Calculated properties

DFT-PBEsol gives MgZnAl2 (Cmcm) (wavelength: 532, thickness: 10) a minimum plasma energy over polarizations of 6.01 eV, a R(532 nm) of 82 %, a −ε_1/ε_2 at 532 nm of 1.23, a L* value of 92, a red–green coordinate a* of -1 and a CIELAB b* of -2.
r2SCAN with independent particles and r2SCAN's gap, at long wavelengths gives ilmenite NaBiO3 (R-3) a static birefringence Δn (IPA) of 0.108 and a long-wavelength refractive index (IPA) of 2.12.
DFT-r2SCAN predicts that AlB2-type ScB2 has a density of 3.67 g/cm3, a signed distance to the hull of all other phases (positive above) of -465 meV/atom and a density of states at the Fermi level of 0.28 per eV per atom. Experiment gives it a density of 3.65 g/cm³.
r2SCAN+rVV10 gives RbBaBr3 (R3c) (remark: without LO-TO splitting) a maximum zone-center phonon frequency (no LO-TO splitting) of 136 cm-1.
DFT-r2SCAN predicts that Li6PbSi (R-3m) has an atomic volume of 16.4 Å^3/atom.
DFT-HSE06 predicts that monoclinic CuF2 has a computed bandgap of 4.66 eV.
DFT-r2SCAN gives ScCuBe4 (P-6m2) an atomic volume of 11.1 Å^3/atom.
a calculation of effective masses (r2SCAN on HSE06's structure, without spin-orbit coupling) predicts that Li4Zn3O5 (C2) has an averaged hole mass from the r2SCAN meta-GGA of 1.99 m_e, an electron density-of-states effective mass of 0.42 m_e, an electron effective mass in the lightest direction of 0.42 m_e, an electron effective mass in the heaviest direction of 0.44 m_e, a vertical energy gap from the conduction band edge to the next band up of 4.44 eV and a hole density-of-states effective mass of 2.00 m_e.
DFT-HSE06 predicts that RaS (Cmcm) has a computed bandgap of 3.14 eV.
r2SCAN+D4 predicts that LiCu5I6 (P3m1) has an atomic volume of 27.2 Å^3/atom.
r2SCAN, of the electrons alone, at long wavelengths gives Ruddlesden–Popper NaSmTiO4 (P4/nmm) an optical refractive index of 2.038 and a refractive index anisotropy (Δn) of 0.092.
DFT-r2SCAN predicts that CdCrO4 (Cmcm) (temperature: 300) has a four-phonon contribution to the total scattering rate of heat-carrying phonons at 300 K (BTE, r2SCAN) of 18 % and a mean free path above which phonons carry half of the heat at 300 K (Boltzmann transport, r²SCAN) of 29.2 nm.